Simulation summary

GaSnP₂ (space group R-3m), at a pressure of 7.5 GPa by PBE -> average volume per atom 17.9 Å^3/atom
half-Heusler LiMgP (space group F-43m), +1% uniaxial strain along [110] by PBEsol -> average volume per atom 17.8 Å^3/atom